grain-boundary B in bcc W, S3 (111)[11̄0] symmetric tilt boundary, A = 0.70 nm² per solute / RPBE (remark: the same calculation in r2SCAN missed its lab check) / lowest segregation energy, referenced to an interstitial site in bulk W (negative values favour segregation): -3.23 eV